Calculated properties

CoMg₂H₅ [P4/nmm, #129] by HSE -> electronic permittivity 6.27, refractive index 2.50, birefringence 0.357, reflectance below the gap 0.184, electronic polarisability 9.70 Å³ per formula unit
VBiO₄ [C2, #5] by HSE -> electronic permittivity 4.31, refractive index 2.07, birefringence 0.269, reflectance below the gap 0.122, electronic polarisability 11.6 Å³ per formula unit; vs experimental value: VBiO4 (phase not stated): refractive index 2.45 (single crystal, at 670 nm, mean refractive index)
Ba6Y2Ti4O17 [P63/mmc] by r²SCAN (remark: has imaginary modes) -> electronic permittivity 4.12, refractive index 2.03, birefringence 0.049, reflectance below the gap 0.116, electronic polarisability 55.2 Å³ per formula unit, highest polar longitudinal frequency 894 cm-1
Na4OI2 [I4/mmm] by r²SCAN -> electronic permittivity 3.21, ionic permittivity 3.88, refractive index 1.79, birefringence 0.001, reflectance below the gap 0.080, electronic polarisability 17.4 Å³ per formula unit